Simulation summary

[r2SCAN+rVV10] MoO2Cl2 adsorbed on bare TaC(100), coverage 0.78 per nm², intact: shortest bond from adsorbate Cl to surface Ta = 2.54 Å, shortest bond from adsorbate O to surface Ta = 1.99 Å, shortest bond from adsorbate Mo to surface C = 1.96 Å, largest change in Mo–Cl bond distance upon adsorption = 0.264 Å, largest change in Mo–O bond distance upon adsorption = 0.200 Å
[DFT (LDA)] bilayer of H-WSTe (S-W-Te from the bottom) in AbA BcB stacking, bottom-up stacking notation, uppercase anions (remark: not checked against measurements): valence band maximum with respect to the top-surface vacuum level = -3.509 eV, conduction band edge with respect to the vacuum level above the slab = -3.286 eV
[DFT-r2SCAN] beta-Si3N4 (space group P6_3/m), silicon-site carbon neighboring nitrogen-site carbon, minimum-energy configuration at every charge state (remark: not checked against measurements): lowest eigenvalue of the elastic dipole tensor in charge state -1, with the Fermi level at the VBM (positive for lattice expansion) = -11.0 eV, elastic dipole P_mid (intermediate eigenvalue, positive for outward expansion of the crystal), charge -1, E_F = VBM = -3.1 eV, largest principal elastic dipole component, q = -1, Fermi level referenced to and set at the VBM (positive sign for lattice dilation) = 6.6 eV
[ωB97M-V/SMD//B3LYP-D4] oxidation of the Ge-H bond of GeH3-H by H2O2 in aqueous HF, +3 explicit H2O, [preassociated etchant] = 1 M, one-step oxidation (remark: this method missed its lab check): ΔG(separated reactants → reactant complex) at 25 °C = 24.0 kJ mol⁻¹, ΔG_PC relative to isolated reactants (T = 25 °C) = -345.1 kJ mol⁻¹
[DFT-r2SCAN] a-In-Ga-O (cation ratio In:Ga = 1:1), O atom (bonded to 3 In and 1 Ga; 3.91 Å from the defect) at an O vacancy holding two H (charge +2; as one H on metal and a hydroxyl; the missing O was bonded to 2 In and 2 Ga; nearest metals Ga at 2.0 Å, In at 2.3 Å, Ga at 2.3 Å, In at 3.0 Å and In at 3.3 Å) (remark: such values missed their lab check; a learned potential made the glass): ¹⁷O quadrupole coupling constant (C_Q) = -2.55 MHz, electric field gradient asymmetry parameter = 0.42
[DFT-r2SCAN] low-density amorphous InGaZnO4 (5.24 g/cm³), O atom (neighbours Ga at 1.94 Å (which has 3 O), Zn at 1.95 Å (4 O), In at 2.04 Å (5 O); 2.61 Å from the defect) at an O vacancy with one H 2.1 Å away (charge -1; as H on metal; the missing O was bonded to 2 Ga and 1 Zn; the metals nearest to the vacant site are Ga at 1.4 Å, Ga at 1.4 Å, Zn at 1.9 Å, Ga at 3.8 Å and In at 3.8 Å) (remark: such values missed their lab check; a learned potential made the glass; metals trap two of the electrons, and in HSE06 such forms are almost never as stable as charge +1): ¹⁷O quadrupole coupling constant (C_Q) = 5.34 MHz, electric field gradient asymmetry parameter = 0.54
[r2SCAN on HSE06 geometries] HfSiO4 (space group I41/amd), Si on Hf's site next to a vacancy of Hf, charge -1, spin 1/2, about C1 symmetry, nucleus: O with 1 Si at 1.70 Å and 1 Hf at 2.36 Å, with the most spin (remark: in a test radical the isotropic part was over 25% off the all-electron value): ¹⁷O isotropic hyperfine coupling constant = -86.7 MHz, anisotropic ¹⁷O hyperfine coupling constant b (A∥ = a + 2b) = -117 MHz
[DFT-r2SCAN] GaP (space group F-43m), As_Ga at the P core of the 90° Shockley partial dislocation, Burgers vector 1/6⟨112⟩, line along ⟨110⟩, glide plane (111), core structure: glide set, with the double-period reconstruction, one defect per 15.4 Å of line (remark: this method missed its lab check in Si; includes the potential of a charged line, which depends on the cell): binding energy to the dislocation (positive = attractive) for a mid-gap Fermi level, charge state -2 at the core and +1 in the bulk = 1.81 eV, defect–dislocation interaction energy at defect charge q = -1, with attraction counted as positive = 2.47 eV
[TASK] an O vacancy near the interface of SiO2 on the polar faces of Al0.25Ga0.75N, 1.0 Å into the amorphous SiO2 from interface 1, the metal face, (0001), of Al0.25Ga0.75N against SiO2, at a site bonded to 1 Al + 1 Si (remark: one site in one model; the same calculation in HSE06 missed its lab check): ε(0/-2) − E_VBM, Al0.25Ga0.75N = 3.68 eV
[ωB97M-V/SMD//B3LYP-D4] first reaction intermediate formed when the OH⁻ ion cleaves the Ge-Si bond of Ge(SiH3)(OH)2-SiH3 (a model cluster for SiGe) in aqueous solution, 4 further explicit waters, etchant at 1 mol/L, associative path; at this point: adduct: Ge-Si Wiberg bond order (bond to the leaving group) = 0.93, IAO atomic charge at the Ge centre = 0.87 e, IAO-derived partial atomic charge on the Si being displaced = 0.39 e
[DFT-r2SCAN] charge-compensated Ba-doped tetragonal Hf0.75Zr0.25O2 (P42/nmc) with Ba on 6.25% of cation sites and vacancies on 3.12% of O sites, 0 GPa, Hf23Zr7Ba2O62 quasirandom supercell, single configuration (remark: the same calculation in r2SCAN+rVV10 missed its lab check; the tetragonal cell is distorted, and is tetragonal only on average): total energy relative to the ferroelectric orthorhombic phase (Pca21) = 3.3 meV per formula unit
[r2SCAN+rVV10//rev-vdW-DF2] reaction Ru(cymene)(tmm)* → Ru(cyclo[C(CH(CH3)2)CHCHC(CH2)CHCH])(tmm)* + H* on Ru(0001) precovered with 7.5 O per nm², 1.59 nm² cell, cymene: p-cymene, tmm: trimethylenemethane (remark: the same calculation in rev-vdW-DF2 missed its lab check on clean surfaces' barriers; the barrier may be too high, as the path starts above the reactants' lowest state): forward barrier E_a,fwd, referenced to the adsorbed reactant = 0.65 eV, transition-state destabilisation relative to the clean surface, both energies referenced to the gas (positive = less stable) = 0.67 eV
[DFT-HSE06] rutile (TiO2), titanium-site nickel, N↑ − N↓ equivalent to 1 μB at q = +1 and 0 μB at q = 0 (remark: one charge is never the lowest (negative U); the spin is unsure; the same atoms are lower as another defect; depends on the cell's size; from an extrapolated curve; such values missed their lab check): Franck–Condon energy E_FC in final charge state +1, from the ground-state geometry of initial charge state 0 = 1.11 eV, electron–phonon coupling strength (Huang–Rhys factor) in charge state +1, from the geometry of charge state 0 = 31
[r2SCAN+rVV10] a 3-atom Mg cluster on monolayer MoSe2, lowest form found, unreacted with the surface (remark: this method missed its lab check): E_b = [n E_adatom/slab − E_cluster/slab − (n − 1) E_slab]/n = 0.36 eV, binding energy of one atom to the rest of the adsorbed cluster, relative to an isolated adatom (positive if bound) = 0.68 eV, energy per atom above the bulk-metal reference = 1.04 eV, binding energy per atom relative to free atoms (positive = bound) = 0.78 eV
[DFT-r2SCAN] a-In-Ga-O (cation ratio In:Ga = 1:2), O atom (bonded to 1 In and 2 Ga; to 2 In and 1 Ga without the defect; 3.66 Å from the defect) at an O vacancy (charge 0; the missing O was bonded to 2 In and 1 Ga; nearest metals Ga at 1.6 Å, In at 1.7 Å, In at 2.7 Å, In at 2.9 Å and Ga at 3.4 Å) (remark: not checked against measurements; a learned potential made the glass; with the core hole its sign may differ): initial-state contribution to the O 1s binding energy shift from the average over O atoms in the defect-free film = 0.23 eV, change in the atom's initial-state O 1s binding energy on introducing the defect = 0.36 eV
[r2SCAN+rVV10] (2×1) Si0.5Ge0.5(100) with one hydrogen atom chemisorbed on each atom of the surface dimers, etch step (*Ge)(*Si)(*SiH)Ge(OH) + H2O(g) → (*Ge)(*SiH)Ge(OH)2 + *SiH (H2O breaking the Ge-Si back bond), at the Ge initially bonded to O (1.81 Å), Si (2.40 Å), Si (2.48 Å) and Ge (2.45 Å), breaking its 2.40 Å bond, 1.22 nm² cell (remark: not checked against measurements; one random arrangement of the alloy): energy of adsorption before reaction (negative = favourable) = -0.50 eV, energy of reaction (infinitely separated reactants to product) = 0.25 eV
[r2SCAN+rVV10 with HSE06 band edges] orthorhombic Sb2Se3, selenium-site sulfur, Wyckoff position 4c, 3-fold coordinated by Sb, mean distance 2.76 Å, elemental reservoirs (remark: not checked against measurements): E_form (E_F at midgap) = -0.01 eV, stable charge state q at midgap E_F = 0.00 e
[DFT-r2SCAN] a-Ga-Zn-O (cation ratio Ga:Zn = 2:1), O atom (of a hydroxyl; neighbours Ga at 1.91 Å (which has 3 O), Zn at 1.98 Å (4 O); H at 0.966 Å; 0.97 Å from the defect) at interstitial H (charge -1; as a hydroxyl; nearest metals Zn at 2.3 Å, Ga at 2.5 Å, Ga at 3.1 Å, Zn at 3.4 Å and Ga at 3.4 Å) (remark: such values missed their lab check; a learned potential made the glass; metals trap two of the electrons; the sign means little, as η is near 1): ¹⁷O quadrupole coupling constant (C_Q) = -6.71 MHz, electric field gradient asymmetry parameter = 0.99
[DFT-r2SCAN] rock-salt MgO, magnesium-site sodium neighboring magnesium-site boron, charge -1, Cs symmetry, atom: the defect's B, with 3 O, 2 Mg and 1 Na as neighbours: on-site force constant along the stiffest axis (all other atoms fixed) = 19.0 eV/Å², second-largest eigenvalue of the single-atom Hessian (all other atoms frozen) = 18.6 eV/Å², smallest eigenvalue of the on-site force-constant matrix with all other atoms held fixed = 13.9 eV/Å²
[ωB97M-V/SMD//B3LYP-D4] first intermediate in the aqueous cleavage of the Si-O bond of SiF3-OPO(OH)2 (a cluster model of phosphosilicate glass) by acid hydrolysis with H3O⁺, 3 further explicit waters, etchant at 1 mol/L, associative path; at this point: adduct: Si-O Wiberg bond order (bond to the leaving group) = 0.50
[DFT-r2SCAN] amorphous In-Zn oxide (In:Zn = 1:5), H atom (neighbours Zn at 1.75 Å (which has 3 O), Zn at 1.80 Å (3 O); nearest O at 2.70 and 2.79 Å) at an O vacancy holding one H (charge 0; as H on metal; the missing O was bonded to 1 In and 3 Zn; nearest metals Zn at 1.9 Å, Zn at 2.2 Å, Zn at 2.2 Å, In at 2.7 Å and Zn at 3.1 Å) (remark: a learned potential made the glass; it may ionize in a larger cell; this form is never the stable one in HSE06): s-orbital spin population in the atom's PAW sphere = 0.006 electrons
[r2SCAN on PBEsol geometries] NiSi (space group Pnma), carbon atoms inserted at random interstitial positions, concentration of 3.1 per 100 lattice sites, starting from the MLIP-selected site (remark: the interstitials may not be on their most stable site; many defects may have changed form on relaxing): ΔE/interstitial, DFT-search starting site minus original starting site = -0.12 eV
[PBEsol on rescaled r2SCAN geometries] Nb2N (space group P-31m), interstitial carbon atom, a further low-energy defect structure, host N dislodged to an off-lattice position by C taking its site, 6 Nb and 1 N around the C atom, which lies 0.14 Å from the closest ideal N site (remark: not checked against measurements; the lowest interstitial has a host atom off its site, which may take a high barrier to reach): energy above the r2SCAN most stable configuration, 6-fold Nb-coordinated C with host N shifted from its lattice positions, ZPE not included = 0.04 eV
[rev-vdW-DF2//r2SCAN+rVV10] 2×1-reconstructed Si(001) with all other surface sites terminated by H, reaction SnH3* + H* → SnH2* + H2(g) (elimination from an adsorbed fragment; the group's H leaves with the other site's H) at the two atoms of one dimer (Si-SnH3 and Si-H), periodic cell with a 2.36 nm² cross section (remark: not checked against measurements; a state may be no true minimum; its electronic state is in doubt; the path's product lies well above the lowest): ΔE‡_rev (adsorbed products → TS) = -0.02 eV
[rev-vdW-DF2] solid Sc(C5H4SiMe3)3 (C5H4SiMe3 has SMILES C[Si](C)(C)c1cc[cH-]c1), molecular crystal, space group Pbca, 8 formula units per primitive cell, hypothetical packing copied from the Lu analogue: ⟨Sc–C⟩ = 2.588 Å, min. intermol. C-H dist. = 2.70 Å, nearest H–H distance between neighbouring molecules = 2.15 Å, nearest C–C distance between neighbouring molecules = 3.49 Å
[r2SCAN + defect scattering theory] Al3Ti (space group I4/mmm), interstitial N next to a vacancy of Al, vacancy on the 2b Al site, D022 structure (remark: not checked against measurements): average residual resistivity per at.% over crystal directions, dilute limit = 16.1 μΩ cm per at.%, dilute-limit defect resistivity per at.% for current along a = 12.6 μΩ cm per at.%, dilute-limit defect resistivity per at.% for current along c = 23.2 μΩ cm per at.%
[r2SCAN + T-matrix and Boltzmann transport] beta-SiC, silicon-site rhenium, net charge: +1, unpaired electrons: 2, free-carrier scattering omitted (remark: this method missed its lab check on dopants that give free carriers; the defect's scattering is probably a little low; leaves out scattering by the defect's spin or reorientation; rough, as it's largely extrapolated to long waves): lattice thermal conductivity at 300 K for a defect concentration of 1 × 10²¹ cm⁻³ = 47.5 W/m-K
[r2SCAN+rVV10 on rescaled rev-vdW-DF2 geometries] Nb substituting for one Pd atom at a depth of 3.9 Å in Pd(100) (remark: the same calculation in rev-vdW-DF2 missed its lab check on pure metals): reaction energy ΔE for host + Nb(s) → Nb-substituted host + Pd(s) = -2.98 eV
[PBEsol ΔSCF on r2SCAN+rVV10 geometries] pristine aluminum (111) substrate, Mo atom (in F4Mo; bonded to 4 F, and to Al of the surface) of reacted MoF6 (split into F4Mo (on Al) and 2 × F (on Al)), surface concentration Γ = 0.91 nm⁻² (remark: its lab check passed, but had no case like this; its calibration, in a metal, may not carry over; other products may be lower; less sure for a transition metal in a compound): Mo 3d5/2 binding energy (referenced to the Fermi level, calibrated to one measured line) = 228.40 eV
[B3LYP-D4/C-PCM] third TS of aqueous Si–N bond scission by H3PO4 in Si(NH2)2(OH)-NHSiH3 (a molecular model of silicon nitride), 4 further explicit waters, etchant at 1 mol/L, associative path; at this point: Si-O forms: interatomic distance r(Si-N) for the bond to the departing group = 1.735 Å, imaginary frequency (absolute value) = 67 cm^-1, length of the forming Si–O bond = 2.489 Å, angle between the forming bond and the leaving-group bond = 177 degrees
[TASK on r2SCAN geometries] 4H-SiC (P63mc) doped with thallium to 3.0×10²¹ cm⁻³ (6.25% of the carbon sites), neutral dopants periodically arranged on hexagonal sites (4 Si neighbors, symmetry 3m), undoped lattice constants from r2SCAN, SOC omitted (remark: not checked against measurements): computed undoped band-gap energy E_g0 = 2.955 eV
[HSE06 on r2SCAN+rVV10 geometries] cation-codoped polar orthorhombic ZrO2 containing Y (9.38% of cation sites) and V (9.38% of cation sites), zero external stress, single Zr26Y3V3O64 SQS cell, lowest-lying free (unconstrained) switching path found, 32-f.u. cell (remark: the polar phase is strongly distorted): computed electronic band gap (at the transition state) = 3.57 eV